Calculated properties

K2ZrI2Br4 in C2/m, No. 12 was studied in r²SCAN+rVV10, where its electron effective mass equals 2.40 electron masses.
Within DFT-r2SCAN, NbV2Pt in P42/mmc is found to have an interband ε2 (0.5 eV) of 124, an interband ε2 (0.75 eV) of 71, an interband ε2 (1 eV) of 57, an interband ε2 (1.25 eV) of 49, an interband ε2 (1.5 eV) of 48 and an interband ε2 (2 eV) of 33.
RbCuPtCl6 in P312, No. 149 was studied in DFT-r2SCAN, where its r2SCAN gap without the coupling equals 0.37 eV.
Within r²SCAN+U, Mg2V(PO4)(P2O7) in P21/c, No. 14 is found to have an electron density of states mass of 15 m_e, an effective density of conduction states at 300 K of 1.5e+21 per cm³, a distance to the next conduction band of its spin of 0.00 eV, a distance to the conduction bottom of the other spin of 1.25 eV, a hole density of states mass of 21 m_e and an effective density of valence states at 300 K of 2.5e+21 per cm³.
YAgMnCl6 in P-31c, No. 163 was studied in r²SCAN+U+rVV10 shifted to the HSE06 gap, where its refractive index at long wavelengths equals 1.85, its electronic permittivity equals 3.41, its refractive index at 589 nm equals 1.88, its birefringence at long wavelengths equals 0.020, its birefringence at 589 nm equals 0.020 and its Abbe number equals 34.
Within DFT-r2SCAN, Mg3CoPt12 in P4/mmm, No. 123 is found to have a formation energy of -0.50 eV per atom.
zirconium molybdate (ZrMo2O8) in P-31c, No. 163 was studied in r²SCAN+rVV10, where its mean Bader charge (Zr) equals 2.79 e, its mean Bader charge (Mo) equals 2.78 e and its mean Bader charge (O) equals -1.04 e.
Within r²SCAN+U+rVV10, Cs2CaCrI6 in C2/m, No. 12 is found to have a nearest neighbours (Cr–I) of 2.80 Å, a nearest neighbours (Ca–I) of 3.07 Å and a nearest neighbours (Cs–I) of 3.93 Å.